Computed values

Within r2SCAN-D4//ωB97X-D3(BJ), the gas-phase DEA channel Ir(OAc)3 + e⁻ → Ir(OAc)2 + OAc⁻ (remark: not checked against measurements) is found to have a thermochemical threshold energy at 0 K of 0.38 eV.
Within LAK on r2SCAN geometries, an O atom (bonded to 2 In, 1 Ga and 1 Zn at 1.93 to 2.37 Å) in amorphous indium gallium zinc oxide with an atomic ratio of In:Ga:Zn = 5:1:3 (defect-free, melt-quenched sample 4) (remark: such values missed their lab check; a learned potential made the glass) is found to have a quadrupole coupling C_Q of ¹⁷O of -1.97 MHz.
Within HSE06 on r2SCAN geometries, an interstitial Na solute atom in hydrogen-containing amorphous silicon nitride (SiN:H, 20% H) (q = +1, midgap Fermi level, mean over the most stable site in each supercell) (remark: not checked against measurements; the glass is a bond-switching model; the guest binds to a flaw of the glass in some cells) is found to have a solution energy (against a free Na atom) of -2.11 eV.
Within r2SCAN meta-GGA, a Zn atom (bonded to 4 O; 3.36 Å from the defect) at interstitial H (charge -1; as H on metal; nearest metals Zn at 1.6 Å, In at 2.1 Å, Zn at 2.6 Å, Zn at 3.2 Å and Zn at 3.2 Å) in amorphous In-Zn oxide (In:Zn = 1:5) (remark: such values missed their lab check; a learned potential made the glass; usually not the lowest form at this charge) is found to have a quadrupole coupling C_Q of ⁶⁷Zn of -13.6 MHz and a field-gradient asymmetry η of 0.69.
SiH2Br2 on Mo(110) was studied in rev-vdW-DF2 (remark: some starts fell apart, so it may be short-lived), where its shortest bond from adsorbate Br to surface Mo equals 2.94 Å, its shortest bond from adsorbate Si to surface Mo equals 2.46 Å, its shortest bond from adsorbate H to surface Mo equals 1.84 Å, its Br-Si bond length within the adsorbate equals 2.35 Å and its Si-H bond length within the adsorbate equals 1.72 Å.
cation-codoped polar orthorhombic ZrO2 containing Y (12.5% of cation sites) and W (6.25% of cation sites) (fully relaxed, single Zr26Y4W2O64 SQS) was studied in r2SCAN+rVV10 (remark: not checked against measurements), where its lattice constant a equals 5.302 Å, its lattice constant b equals 5.089 Å and its lattice constant c equals 5.109 Å.
the aqueous cleavage of the Si-O bond of SiF3-OSi(OH)3 (a cluster model of SiO2) by F⁻ (3 further explicit waters, etchant at 1 mol/L, associative path) was studied in r2SCAN-D4/SMD//B3LYP-D4 (remark: this method missed its lab check), where its Gibbs energy of the fourth transition state relative to the separated reactants (Si-O breaks, 25 °C) equals -15.1 kJ/mol and its Gibbs energy of the product complex relative to the separated reactants (25 °C) equals -33.5 kJ/mol.
the gas-phase dissociative ionization e⁻ + ZnMe2 → ZnMe⁺ + CH3 + 2 e⁻ was studied in B2GP-PLYP-D3(BJ)//ωB97X-D3(BJ) (remark: not checked against measurements), where its thermochemical threshold energy at 0 K equals 10.31 eV.
[1-100](11-28) STGB of hcp Ru was studied in r2SCAN meta-GGA, where its radius of the largest interstitial hole, to the nearest nucleus equals 2.11 Å.
the gas-phase dissociative ionization e⁻ + GeH2Et → GeH2⁺ (as loosely held pieces) + C2H5 + 2 e⁻ was studied in r2SCAN-D4//ωB97X-D3(BJ) (remark: not checked against measurements), where its thermochemical threshold energy at 0 K equals 10.91 eV.
Within ωB97M-V//ωB97X-D3(BJ), the gas-phase dissociative ionization e⁻ + SiCl2(OMe2) → SiCl2⁺ + Me2O + 2 e⁻ (remark: not checked against measurements) is found to have a thermochemical threshold energy at 0 K of 10.29 eV.
An Ag dopant on a Ti site in rutile titanium(IV) oxide was studied in r2SCAN meta-GGA, where its distance from the Ag atom to its nearest neighbour, O (charge -3) equals 2.14 Å and its displacement of the Ag atom from the lattice site (charge -3) equals 0.00 Å.
The bound Ar–vacancy pair, with the vacancy on the Sc site, in scandium trialuminide in Pm-3m, cubic (12-fold Al-coordinated Ar, E_f(V_Sc) included, relative to Ar(g) and removed Sc in its elemental phase) was studied in r2SCAN meta-GGA (remark: not checked against measurements), where its solution energy (without zero-point energy) equals 6.53 eV and its solution energy (with zero-point energy) equals 6.57 eV.
RhCl(CO)2(g) + 1/3 Al(CH3)3(g) = Rh(s) + 1/3 AlCl3(g) + 1/2 C2H6(g) + 2 CO(g) was studied in r2SCAN+rVV10//rev-vdW-DF2 (remark: this method missed its lab check, putting depositions too far uphill), where its electronic reaction energy equals -0.87 eV, its reaction free energy with each gas at 1 bar (200 °C) equals -1.67 eV, its reaction free energy with each gas at 1 bar (300 °C) equals -1.82 eV and its reaction free energy with each gas at 1 bar (400 °C) equals -1.97 eV.
Within HSE06 (partly with r2SCAN force constants) + T-matrix and Boltzmann transport, a F dopant on an O site in monoclinic zirconium oxide in P21/c, monoclinic (O site with CN = 3, q = +1, defect conc. 1E20/cm3, excl. free-carrier scattering, a axis shortest and c longest) (remark: the same calculation in r2SCAN missed its lab check on dopants that give free carriers; the defect's scattering is probably a little low; the host's anharmonic force constants fit less well than usual) is found to have a lattice thermal conductivity at 300 K (along a) of 10.5 W/(m K), a lattice thermal conductivity at 300 K (along b) of 12.6 W/(m K) and a lattice thermal conductivity at 300 K (perpendicular to a and b) of 9.24 W/(m K).
Within PBE0-D3(BJ), the gas-phase reaction ZnH(nPr) → ZnH2 + propene (remark: not checked against measurements) is found to have an activation enthalpy at 298 K (one step) of 171.2 kJ/mol and an activation entropy at 298 K and 1 bar (one step) of -9 J/(mol K).
Within HSE06 on r2SCAN+rVV10 geometries, rocksalt-structured AlN with substitutional Sc at a cation fraction of 16.7% (fully relaxed, single Al40Sc8N48 SQS) (remark: the same calculation in r2SCAN+rVV10 missed its lab check) is found to have an energy relative to the wurtzite phase of 171.0 meV per formula unit.
elemental magnesium in I4/mmm, tetragonal (structure optimized with r2SCAN) was studied in HSE06 + Boltzmann transport with a constant mean free path (remark: the same calculation in r2SCAN missed its lab check; in the main functional it relaxed into a higher symmetry; the lattice has imaginary phonons at 295 K in one or more functionals), where its apparent carrier density from the size of the mean Hall coefficient at 295 K equals 18.4 ×10²² cm⁻³ and its Hall mobility at 295 K per nm of mean free path equals 0.432 cm²/(V s).
Within RPBE//rev-vdW-DF2, SiF3N(CH3)2 adsorbed on Si-terminated NiSi2(111) (remark: the same calculation in rev-vdW-DF2 missed its lab check) is found to have an adsorption energy (negative if bound) of 0.26 eV and a formation energy (against CH4(g), NH3(g), SiH4(g), HF(g) and H2(g)) of -1.38 eV.
a short-circuited thin-film capacitor of (001)-oriented P4mm BaTiO3 contacted by the RuO2 planes of two SrRuO3(001) electrodes (17 cation planes thick, ending in BaO, cubic perovskite SrRuO3 strained to fit the film, abrupt single-domain model, with La in place of all the outermost cations at its top interface, polarized away from the top interface) was studied in RPBE on r2SCAN+rVV10 geometries (remark: the same calculation in HSE06 missed its lab check; sensitive to spin; a band edge is near the Fermi level in r2SCAN+rVV10, so carriers may spill into the film), where its electron barrier (interface that the polarization points away from) equals 0.27 eV, its electron barrier (interface that the polarization points toward) equals 0.01 eV, its hole barrier (interface that the polarization points away from) equals 1.64 eV and its hole barrier (interface that the polarization points toward) equals 1.90 eV.
lithium aluminide in Fd-3m, cubic was studied in GGA-PBEsol (remark: not checked against measurements), where its Schottky defect formation energy per formula unit (defects far apart) equals 0.40 eV, its antisite pair formation energy (defects far apart) equals 0.69 eV, its Li Frenkel pair formation energy (defects far apart) equals 1.90 eV and its Al Frenkel pair formation energy (defects far apart) equals 3.08 eV.
Within TASK, copper in Fm-3m, cubic (remark: not checked against measurements) is found to have a Fermi surface area summed over both spins of 46.5 Å⁻², a mean Fermi velocity of 12.2 ×10⁵ m/s and a density of states at the Fermi level of 0.268 states/(eV atom).
the gas-phase reaction RuCpH(CO)2 → RuCpH(CO) + CO was studied in a collision-limit estimate on ωB97M-V//PBE0-D3(BJ) (remark: not checked against measurements), where its log10 of an upper bound on the high-pressure rate constant in s⁻¹ (200 °C) equals -6.6, its log10 of an upper bound on the high-pressure rate constant in s⁻¹ (300 °C) equals -2.2 and its log10 of an upper bound on the high-pressure rate constant in s⁻¹ (400 °C) equals 0.9.
Within CCSD(T)//ωB97X-D3(BJ), gaseous Ta(SH) (name: (sulfanyl)tantalum) (remark: not checked against measurements; spin-contaminated) is found to have an anion vertical detachment energy of 1.15 eV.